Computed values

zinc-blende ZnS (space group F-43m), interstitial Ag, in the lowest form on its migration path by HSE (remark: a rival form or path lies close; not checked against measurements) -> isotropic elastic dipole in charge state +1 with the Fermi level at the VBM (positive for lattice expansion) 9.0 eV
gas-phase ion-pair formation e⁻ + Ru(MeCp)H → RuH⁺ + MeCp⁻ + e⁻ by CCSD(T)//ωB97X-D3(BJ) (remark: not checked against measurements; some of this molecule's thresholds have a large triples correction; a ground state's spin is unsure) -> thermochemical threshold at 0 K 10.60 eV
atomic Br adsorbate on a bare monoclinic ZrO2(-111) slab, adsorbate loading of 0.75 per nm² by r²SCAN+rVV10 -> net Bader charge of the adsorbate -0.34 e, shift in the local vacuum level above the surface upon adsorption 0.10 eV, magnitude of the net Hirshfeld spin moment on the adsorbate 0.47 μB
m-HfO2, La(Hf)-H(i) complex, charge 0, C1 symmetry, local vibrational mode: the highest of 2, mainly a stretch of O-H by RPBE at r²SCAN's lattice -> harmonic vibrational frequency 3450 1/cm
bare NiAl(110), O atom (bonded to H and C, and to Al of the surface) of intact adsorbed phenol, coverage 1.08 per nm² by RPBE ΔSCF on r²SCAN+rVV10 geometries (remark: its lab check passed, but had no case like this) -> BE(O 1s) relative to the Fermi edge with single-line experimental calibration 533.78 eV
SnF4 (001) surface, reaction Sn* + F* + SiBr4(g) → SnBr* + SiFBr3(g) at a top Sn atom (originally bonded to 6 F), 1.65 nm² surface cell by r²SCAN+rVV10 (remark: not checked against measurements) -> reaction energy of the ligand's uptake -1.03 eV
Al3Nb (space group I4/mmm, #139), migration of the Cl interstitial, along the fastest diffusion direction, in the (001) plane by PBEsol + harmonic transition-state theory on rescaled r²SCAN geometries and vibrations (remark: not checked against measurements; most of the impurity would be trapped at vacancies, so a measured diffusivity would be lower) -> log10 diffusivity (m²/s, T = 100 °C) -16.3, log10 diffusivity (m²/s, T = 400 °C) -12.1, log10 diffusivity (m²/s, T = 800 °C) -10.2, apparent activation energy of the diffusion coefficient at 400 °C 0.70 eV, log10 D_0 (D_0 in m²/s, T = 400 °C) -6.9
zinc-blende InAs (space group F-43m), Zr on In's site, charge +1 by r²SCAN + T-matrix (remark: not checked against measurements; the defect's scattering is probably a little low; a charged defect's resonance can depend on the cell's size; the host's gap nearly or wholly closes in this functional) -> f_res,min from the phonon scattering phase shifts, sharp or broad resonance 2.3 THz
H interstitial near the Si(001) interface with Si4O5N2, interface 1, depth 4.3 Å (a-Si4O5N2), coordinated by 1 N at charge +1 and by 1 Si at charge -1, E_F = Si VBM, H2 reference molecules by HISS (remark: one site in one model; its depth differs with its charge; not checked against measurements) -> ΔE_f, charge state +1 0.47 eV
F-43m AlP containing 7.6×10²⁰ cm⁻³ of Se_P defects (3.12% of P sites), periodically repeated neutral dopants, lattice constants fixed at the undoped r2SCAN values, no SOC by HSE06 on r²SCAN geometries (remark: not checked against measurements) -> ΔE_V on doping (host-core aligned) -0.057 eV, Bloch spectral weight of the VB edge 99 %, percentage contribution of selenium to the valence band maximum (VBM) 1.4 %, CBM shift upon doping, with host-core alignment -0.068 eV, band-unfolding weight of the CBM state 99 %, Se character at the bottom of the conduction band 2.0 %
the gas-phase oxidative addition Rh(EtCp) + GeH4 → RhH(EtCp)(GeH3) by ωB97X-D3(BJ) (remark: a species has a lower isomer) -> Ge–H distance in the product (broken bond) 2.40 Å, Mayer bond order between the formerly bonded Ge and H atoms in the product 0.10, d(Rh–Ge) of the new bond in the product 2.38 Å, Mayer bond order (MBO) of the newly formed Rh–Ge bond in the product 0.91, d(Rh–H) of the new bond in the product 1.57 Å, Mayer bond order (MBO) of the newly formed Rh–H bond in the product 0.83
GaInZnO4 (space group R3m, #160), Ir(In) center, ordered structure, neutral defects, concentration 1 × 10²⁰ cm⁻³, directionally averaged by HSE06 (partly with r²SCAN force constants) + T-matrix and Boltzmann transport (remark: the same calculation in r2SCAN missed its lab check; the real, disordered material conducts heat much less well; probably a little high, from the phonon mesh) -> κ_L reduction at 300 K 4.9 %, thermal resistivity increment ΔW (300 K) 2.1 m K/kW
amorphous In-Zn oxide (In:Zn = 1:3), O atom (neighbours Zn at 1.94 Å (which has 4 O), Zn at 1.96 Å (4 O), Zn at 2.01 Å (4 O), Zn at 2.01 Å (3 O); 2.4 Å from the defect) at an O vacancy (charge 0; the missing O was bonded to 2 In and 1 Zn; nearest metals Zn at 1.2 Å, In at 1.9 Å, In at 2.1 Å, Zn at 3.2 Å and Zn at 3.4 Å) by r²SCAN ΔSCF (remark: not checked against measurements; a learned potential made the glass) -> O 1s core-level binding energy shift relative to the O average in the defect-free film 0.20 eV
2H-MoS2 (space group P63/mmc, #194), Se(S)-H(i) complex, 2H polytype, at the measured lattice, charge -1, Cs symmetry, local vibrational mode: the 2nd highest of 3, a bend or wag of H across its bond to S by HSE -> harmonic vibrational frequency 821 1/cm
the reaction hfac* + CH3OH* → Hhfac* + CH3O* on Ir(100), Hhfac: hexafluoroacetylacetone (enol), hfac: hexafluoroacetylacetonate by RPBE//rev-vdW-DF2 (remark: not checked against measurements) -> Δ_rE for separately adsorbed species -0.08 eV
Si, C(Si)-Na(i) complex, total magnetization (μB): 0 for q = +1, 1 for q = 0 by HISS + one-dimensional multiphonon theory with HSE06 coupling (remark: one charge is never the lowest (negative U); the pair isn't bound at some charges; one vibration describes it poorly; from an extrapolated curve; other routes probably dominate; such values missed their lab check badly, and real capture can be far faster) -> electron capture cross-section σ_n at 300 K via direct multiphonon emission, defect charge q = +1 before capture 2.2e-19 cm²
the reaction SiH2I2* → SiHI2* + H* on Si-terminated tetragonal MoSi2(112) precovered with 1.8 C6H6 per nm², 1.65 nm² cell by harmonic transition-state theory on r²SCAN+rVV10//rev-vdW-DF2 (remark: the same calculation in rev-vdW-DF2 missed its lab check on clean surfaces' barriers) -> log10 of the forward rate constant in s⁻¹ at 200 °C 8.9, log10 of the forward rate constant in s⁻¹ at 300 °C 9.5, log10 of the forward rate constant in s⁻¹ at 400 °C 9.9, log10 of the unblocked reaction probability per gas-surface encounter at 300 °C (no blocking by the layer) -1.5
SiO2 on 4H-SiC(11-20), O atom (bonded to 3 Si at 1.71 to 1.87 Å; 2.3 Å from the defect's centre; 0.5 Å into the 4H-SiC from the interface) at a Si vacancy (charge +1; spin moment 1 μB; 2.2 Å into the 4H-SiC from the interface) in a stack by HSE06 ΔSCF (remark: atoms' shifts narrowly missed their lab check; one small model of the interface; the mean of any spin-split line; includes a wider rearrangement of the stack; atoms move off their sites) -> XPS binding-energy shift of O 1s from the same atom's defect-free value 2.05 eV
amorphous Ga-Zn-O with Ga:Zn = 1:2, Zn atom (bonded to 4 O; 3.28 Å from the defect) at an O vacancy holding one H (charge +1; as H on metal; the missing O was bonded to 1 Ga and 2 Zn; nearest metals Ga at 1.7 Å, Zn at 1.9 Å, Zn at 3.3 Å, Zn at 3.3 Å and Ga at 3.3 Å) by LAK on r²SCAN geometries (remark: such values missed their lab check; a learned potential made the glass) -> QCC C_Q for Zn-67 17.9 MHz
gaseous BH(OtBu), name: (tert-butoxo)hydridoboron by G0W0@ωB97X-D3(BJ)//ωB97X-D3(BJ) (remark: not checked against measurements) -> binding energy of occupied level 1, counted from the highest, with levels of like energy grouped 7.7 eV, binding energy of occupied level 2, counted from the highest, with levels of like energy grouped 11.7 eV, binding energy of occupied level 3, counted from the highest, with levels of like energy grouped 11.9 eV, binding energy of occupied level 4, counted from the highest, with levels of like energy grouped 12.1 eV, binding energy of occupied level 5, counted from the highest, with levels of like energy grouped 13.0 eV, binding energy of occupied level 6, counted from the highest, with levels of like energy grouped 13.2 eV
bare In0.5Ga0.5As(110), surface Ga atom (bonded to 3 As, and to N of the adsorbate; 0.6 Å below the adsorbate-free surface's top heavy atom) beside intact adsorbed aniline, coverage 0.69 per nm² by PBEsol ΔSCF on r²SCAN+rVV10 geometries (remark: its lab check passed, but had no case like this; the alloy is an ordered stand-in; its calibration, in a metal, may not carry over) -> Ga 2p3/2 BE (vs. E_vac of the adsorbate-free surface, one-point calibration to experiment) 1121.69 eV
amorphous Ga-Zn-O with Ga:Zn = 5:1, Ga atom (bonded to 4 O; 3.52 Å from the defect) at an O vacancy (charge 0; the missing O was bonded to 3 Ga; nearest metals Ga at 1.6 Å, Ga at 1.7 Å, Ga at 2.1 Å, Zn at 2.8 Å and Ga at 3.0 Å) by r²SCAN (remark: such values missed their lab check; a learned potential made the glass) -> C_Q (e²qQ/h) of ⁷¹Ga -11.9 MHz, η_Q 0.61
a-InGaZnO (In:Ga:Zn = 2:1:3), In atom (bonded to 5 O; 2.81 Å from the defect) at interstitial H (charge +1; as a hydroxyl; nearest metals Zn at 2.6 Å, Ga at 2.8 Å, In at 2.8 Å, In at 2.8 Å and Ga at 2.9 Å) by LAK on r²SCAN geometries (remark: such values missed their lab check, which had only other elements; a learned potential made the glass; includes a lasting rearrangement of the glass) -> ¹¹⁵In quadrupolar coupling constant C_Q 200 MHz
SrTiO3-based perovskite alloy with 6 Ca on the Sr sublattice and 6 Hf on the Ti sublattice per 8 formula units, single SQS, zero stress, space group P1 by r²SCAN+rVV10 (remark: not checked against measurements) -> average Sr bond length 2.587 Å, shortest bond distance involving strontium 2.411 Å, effective coordination number of Sr 7.4, maximum displacement of strontium atoms from their ideal sites 0.17 Å, average Ca bond length 2.476 Å, shortest bond distance involving calcium 2.320 Å
otherwise hydrogen-covered (000-1) face of 4H-SiC, reaction F* + H* → HF(g) (recombinative desorption) at two neighbouring top atoms (C-F and C-H), 0.98 nm² supercell by r²SCAN+rVV10 -> transition-state shift in the cell's outward dipole with respect to the surface before the reaction step -0.48 e Å, Δμ_⊥ per cell after the step vs. the surface before it (positive outward, any gas product removed) 0.11 e Å
a-InGaZnO (In:Ga:Zn = 2:3:1), Ga atom (bonded to 4 O; to 5 O without the defect; 3.93 Å from the defect) at interstitial H (charge -1; as a hydroxyl; nearest metals In at 2.6 Å, In at 2.7 Å, In at 2.7 Å, In at 2.8 Å and In at 2.9 Å) by LAK on r²SCAN geometries (remark: such values missed their lab check; a learned potential made the glass; it may ionize in a larger cell; metals trap two of the electrons, and in HSE06 such forms are almost never as stable as charge +1; includes a lasting rearrangement of the glass) -> C_Q (e²qQ/h) of ⁷¹Ga 25.5 MHz
polar o-HfO2 with 3.12% of the cations replaced by Sr and 1.56% of the O sites left vacant as compensation, (001) film under +2% biaxial strain, one quasirandom Hf31SrO63 supercell, lowest of the unconstrained polarization-reversal paths found, 32 f.u. reversed by r²SCAN+rVV10 -> volume per cation at the transition state 34.52 Å^3, calculated E_gap (at the transition state) 4.22 eV
monoanion [Sb(C2H4NO2)(OH)5]⁻ in water solution, octahedral, singlet, ligand bound by 1 amine N; ligand, in any protonation state: glycinate by B3LYP-D4/C-PCM with 12 explicit outer waters -> Sb–N(ligand amine) distance (mean) 2.217 Å, mean Sb–OH bond distance 2.008 Å, number of H-bonds donated to outer-shell waters 6, number of hydrogen bonds donated to the solute by outer-shell water molecules 8
Ge(100)-(2×1):H (one H on each dimer atom) with 3.1 H per nm² replaced by Br, 1.28 nm² surface cell by r²SCAN+rVV10 (remark: this method missed its lab check on level shifts) -> valence-band maximum (VBM) of the upper half-slab on the absolute vacuum scale -5.83 eV, LUMO energy of the top half of the slab with respect to the vacuum level -4.43 eV
InP, Cr(In) center, neutral defect with 3 unpaired electrons, concentration 1 × 10²⁰ cm⁻³ by r²SCAN + T-matrix and Boltzmann transport (remark: this method missed its lab check; leaves out scattering by the defect's spin or reorientation; rough, as its electronic state depends on the k-points) -> avg. phonon-defect scattering rate (ΔIFC only, f = 0.5 THz) 12 ns⁻¹, avg. phonon-defect scattering rate (ΔIFC only, f = 1 THz) 220 ns⁻¹, avg. phonon-defect scattering rate (ΔIFC only, f = 1.5 THz) 55 ns⁻¹, avg. phonon-defect scattering rate (ΔIFC only, f = 2 THz) 42 ns⁻¹, avg. phonon-defect scattering rate (ΔIFC only, f = 3 THz) 19 ns⁻¹
homogeneous gas reaction in which CoH(PF3)3 oxidatively adds NH3 to afford CoH2(NH2)(PF3)3 by transition-state theory with Eckart tunneling on ωB97M-V//ωB97X-D3(BJ) (remark: this method missed its lab check on rates; a lower saddle may exist; needs a change of spin, so may be far slower; may be far slower at low pressure; the pair may be trapped as a complex; a path in another spin may be far faster) -> log10 of the rate constant in cm³ molecule⁻¹ s⁻¹ (100 °C, quintet path, high-pressure limit) -61.3, log10 of the rate constant in cm³ molecule⁻¹ s⁻¹ (200 °C, quintet path, high-pressure limit) -50.9, log10 of the rate constant in cm³ molecule⁻¹ s⁻¹ (300 °C, quintet path, high-pressure limit) -44.1, log10 of the rate constant in cm³ molecule⁻¹ s⁻¹ (400 °C, quintet path, high-pressure limit) -39.3
wurtzite GaN (space group P63mc), Ca on Ga's site next to Mn on Ga's site, charge -1, spin 2, about Cs symmetry, nucleus: N with 1 Mn at 1.87 Å, 2 Ga at 1.91 Å and 1 Ca at 2.26 Å, 1.87 Å from the atom with the most spin by DD-PBE0 on HSE06 geometries -> ¹⁴N isotropic hyperfine coupling constant -0.77 MHz, ¹⁴N anisotropic hyperfine constant b (A∥ = a + 2b) -1.89 MHz, ¹⁴N quadrupole coupling constant e²qQ/h -2.19 MHz, N↑ − N↓ in the atom's Voronoi cell -0.030 electrons